formula & symmetry & case & theory & result \\
\hline
Al4PAsSb2 & R3m & - & HSE06 & calculated direct gap E$_g$,dir 1.212 eV \\
GeSi4C & Imm2 & - & PET-OMat-S (machine-learned potential) & isotropic shear modulus μ (Hill approximation) 64.61 GPa; Hill Young's modulus E$_H$ 159.8 GPa; Hill-averaged Poisson ratio 0.237; H$_V$ (empirical estimate) 9.757 GPa; longitudinal sound speed in the polycrystalline material 7.710 km/s; transverse acoustic velocity v$_T$ in polycrystalline form 4.527 km/s \\
monoclinic WMoGe$_4$ & C2/m, no. 12 & - & r²SCAN+SOC & volume per atom 15.1 Å³ per atom \\
cubic Ge$_3$N$_4$ & I$\bar{4}$3d, no. 220 & - & mBJ & calculated direct gap E$_g$,dir 3.105 eV \\
monoclinic CdZn$_2$SSe$_2$ & Cm, no. 8 & +1% uniaxial strain parallel to [100] & PBEsol & calculated direct gap E$_g$,dir 0.960 eV \\
La2PtPdP2 & P-6m2 & - & rMS-RPBEl & N(E) within ~0.2 eV of E$_F$ 0.350 states/eV per atom \\
monoclinic BaSrH$_3$Br & C2/m, no. 12 & - & r²SCAN & ε(0) 11.3 \\
orthorhombic TiNbRh$_4$Al$_2$ & Pmm2, no. 25 & - & LAK & calculated band gap 0.00 eV \\